{"formula": "CH₃CH₂CH₂CH₂* on Rh(100)", "xc": "rev-vdW-DF2", "remark": "this method missed its lab check", "E_f (vs. CH₄(g), H₂(g)) [eV]": 1.88}